Formula & Symmetry & Theory & Lattice constant a [Å] & Lattice constant c [Å] & lab value \\
\hline
CeB$_4$ & No. 127 & r2SCAN & 7.179 & 4.075 & a = 7.205, c = 4.09 Å (UB4 type, X-ray diffraction) \\